DFT results

| Compound | System | Method | Remark | Result |
|---|---|---|---|---|
| model native oxide of W: a-WO3, 4.1 OH nm⁻² | reaction C5H13O2Si* + H* → C3H8 + C2H6O2Si* at a full inhibitor layer of trimethoxy(propyl)silane (bound by Si(nPr)(OMe)3 + H* → SiC5H13O2* + CH4O; 2.0 per nm²), 1.46 nm² periodic slab model | ωB97M-V//r²SCAN+rVV10 | r2SCAN+rVV10 missed its lab check on layers' densities and losses; one patch of a glass that a learned potential made | reaction energy ΔE, products in the adsorbed state 1.81 eV |
| amorphous HfO2 with 6.7 OH per nm², carrying the product of O-H* + Ru(C6H6)(chd) → O-Ru(C6H6)(chd·H)* | reaction Ru(C6H6)(chd·H)* + H2 → RuH(C6H6)(chd·H)* + H* (with that H on an atom that held the fragment), 1.19 nm² cell | r²SCAN+rVV10 | not checked against measurements; one patch of a glass that a learned potential made | adsorbed-product state energy with respect to the isolated reactants 0.45 eV |
| W(110) with a (2×1) overlayer of 0.5 ML O in threefold hollow sites | reaction [C6H6N]* + MoO2Cl2 → Cl* + [C6H6N]MoO2Cl at a full inhibitor layer of aniline (bound by aniline → C6H6N* + ½ H2; 3.5 per nm²), 1.70 nm² periodic slab model | optB88-vdW//r²SCAN+rVV10 | not checked against measurements | adsorbed-product state energy with respect to the isolated reactants 0.06 eV; overall energy change of reaction from isolated reactants to isolated products 0.84 eV |
| wz-CoO(0001) with 5.7 bridging OH nm⁻², as a model of the native oxide on cobalt | reaction RuCpEt(CO)2 → C9H9O2Ru* + H* (by C-H scission; RuCpEt(CO)2 = dicarbonyl(cyclopentadienyl)(ethyl)ruthenium), 1.40 nm² periodic slab model | HSE06-D3(BJ)//r²SCAN+rVV10 | not checked against measurements | adsorbed-product state energy with respect to the isolated reactants -0.60 eV |